PdRh2Ti3 [P4/mmm, #123], (110) facet, 6.1 Å film | MACE-MPA-0 (machine-learned potential) | surface energy 1.81 J/m²
Ta [Im-3m, #229], (001) facet, 14.8 Å film | SCAN+rVV10 (remark: doubtful: it includes the strain energy of another functional's geometry) | surface energy 2.85 J/m² [lab value: Ta (Im-3m): mean surface energy = 2.5 J/m² (solid at melting point)]